DFT results

With DFT-HSE06, we obtain for SrGe2O5 [C2/c] a calculated band-gap energy of 4.3 eV.